DFT results

- single Hf adatom at an A step (with a square microfacet) of Al(111): r²SCAN+rVV10 (remark: this method missed its lab check on metal adatoms; one such structure, met by chance) adsorption energy from the free atom, once it has entered or rearranged the surface -6.716 eV